Simulation summary

* methylated amorphous SiO2 with 2.8 × 10¹⁴ Si-CH3/cm² and 1.4 × 10¹⁴ OH/cm² (SiOCH model), acetone adsorbed, in-plane cell area 1.45 nm²: transition-state theory on ωB97M-V//r2SCAN+rVV10 (remark: not checked against measurements; one patch of a glass that a learned potential made; the slab may have a lower form) k_B T² d ln k_des/dT for molecular desorption at 250 °C 0.73 eV, log10 k_des (k_des in s⁻¹) for desorption of the intact molecule at 150 °C 8.1, log10 k_des (k_des in s⁻¹) for desorption of the intact molecule at 250 °C 9.8, log10 k_des (k_des in s⁻¹) for desorption of the intact molecule at 350 °C 10.9, log10 k_des (k_des in s⁻¹) for desorption of the intact molecule at 450 °C 11.7
* pristine W(110), WCl5 adsorbed on a full inhibitor layer of acetylacetone (enol) (bound by Hacac → C5H7O2* + ½ H2; 2.7 per nm²), less one molecule per cell,, in-plane cell area 1.48 nm²: transition-state theory on optB88-vdW//r2SCAN+rVV10 (remark: not checked against measurements; with estimated vibrations) k_B T² d ln k_des/dT for molecular desorption at 400 °C 5.41 eV, log10 k_des (k_des in s⁻¹) for desorption of the intact molecule at 250 °C -34.6, log10 k_des (k_des in s⁻¹) for desorption of the intact molecule at 400 °C -22.9, log10 k_des (k_des in s⁻¹) for desorption of the intact molecule at 550 °C -15.6
* amorphous Si3N4 with 4.3 NH2 and 4.3 NH per nm², bis(ethylcyclopentadienyl)ruthenium adsorbed on a full inhibitor layer of butanoic acid (bound by nPrCOOH + NH2* → C4H7O2* + NH3; 4.3 per nm²), less one molecule per cell,, 1.16 nm² cell: transition-state theory on HSE06-D3(BJ)//r2SCAN+rVV10 (remark: not checked against measurements; one patch of a glass that a learned potential made; the slab has a lower form; with estimated vibrations) k_B T² d ln k_des/dT for molecular desorption at 250 °C 0.66 eV, log10 k_des (k_des in s⁻¹) for desorption of the intact molecule at 150 °C 10.4, log10 k_des (k_des in s⁻¹) for desorption of the intact molecule at 250 °C 11.9, log10 k_des (k_des in s⁻¹) for desorption of the intact molecule at 350 °C 12.9